compound	space group	system	functional	result
SbSnZr	Fddd, #70	119Sn nuclear gamma resonance (NGR) spectrum	r2SCAN meta-GGA	Sn isomer shift δ (vs. CaSnO3 or SnO2) 2.30 mm/s; quadrupole splitting ΔEQ of Sn 3.04 mm/s; Vzz(Sn) -35.5 ×10²¹ V/m²; ηQ(Sn) 0.44
Sc5Te8	C2/m	-	r2SCAN+rVV10	maximum ρλ over the transport axes 79.7 ×10⁻¹⁶ Ω m²
Ca2PdPt3Sn4	P-4m2, #115	-	r2SCAN meta-GGA	unscreened Drude plasma frequency ħω_p 4.79 eV; minimum unscreened plasma energy over polarizations 3.25 eV; lowest plasmon excitation energy 12.23 eV; −ε′/ε″ (633 nm) 0.89; opaque-surface solar absorptance α_sol 34 %; visible transmittance T_vis at a film thickness of 10 nm 40 %
LiNpO5Sr	C2/c, #15	-	r2SCAN meta-GGA	size of the Sr NMR quadrupolar coupling CQ 94.7 MHz; highest nuclear quadrupole resonance frequency of strontium 15.6 MHz; Vzz(Np) -55.2 ×10²¹ V/m²; ηQ(Np) 0.46
NiPtRuV	Pmmm, #47	-	r2SCAN meta-GGA	absorptive part ε2 of the interband dielectric function averaged from 800 to 2500 nm 44
HfSb	P63/mmc, #194	-	r2SCAN meta-GGA	Hf-5d N(EF) per eV per Hf atom 0.93; Sb-5s N(EF) per eV per Sb atom 0.003; Sb-5p N(EF) per eV per Sb atom 0.042
Br5Cd2Cl2Cs3	I4/mmm, #139	-	r2SCAN+rVV10 shifted to the HSE06 gap	ordinary index no at 589 nm (E ⊥ c) 1.87; refractive index nc at 589 nm 1.86
Ba4Ag3Au	Pm	-	r2SCAN meta-GGA	shear elastic modulus 12.2 GPa; elastic modulus (E) 31.8 GPa; Poisson coefficient 0.30; ρ 6.27 g/cm³; bulk modulus −V(∂P/∂V) 25.8 GPa; universal anisotropy 0.17